P4mm PbTiO₃(001) ferroelectric capacitor with SrO-terminated SrRuO₃(001) top and bottom electrodes in short circuit, 25 cation layers, TiO₂-terminated, cubic perovskite SrRuO₃ strained to match the film, abrupt interfaces, single domain by r²SCAN+rVV10 (remark: not checked against measurements) => relative change in out-of-plane lattice spacing from bulk to film center at the same in-plane lattice -3.2 %, average out-of-plane polar off-centering of cations relative to anions in the bulk 0.41 Å
a shorted capacitor of tetragonal (P4mm) BaTiO3 (001) between RuO2-ended SrRuO3(001) electrodes, 17 cation planes thick, ending in BaO, at -3% biaxial strain, cubic perovskite SrRuO3 strained to fit the film, abrupt single-domain model by r²SCAN+rVV10 (remark: not checked against measurements) => relative change in out-of-plane lattice spacing from bulk to film center at the same in-plane lattice -1.3 %, average out-of-plane polar off-centering of cations relative to anions in the bulk 0.24 Å
short-circuited V(001)/BaTiO₃(001)/V(001) capacitor with a tetragonal P4mm film, tFE = 17 cation layers, TiO₂-terminated, BCC V strained to the ferroelectric's lattice, sharp interfaces, single domain by r²SCAN+rVV10 (remark: not checked against measurements; the electrode is strained by up to 5.9%) => relative change in out-of-plane lattice spacing from bulk to film center at the same in-plane lattice -0.2 %
short-circuited Pd(001)/KNbO₃(001)/Pd(001) capacitor with a tetragonal P4mm film, single-domain slab of 16 cation layers, bottom plane NbO₂, top plane KO, fcc Pd constrained to the slab's in-plane lattice, abrupt contacts, initially downward polarization spontaneously reversed to upward by r²SCAN+rVV10 (remark: not checked against measurements) => relative change in out-of-plane lattice spacing from bulk to film center at the same in-plane lattice 0.3 %, average out-of-plane polar off-centering of cations relative to anions in the bulk 0.14 Å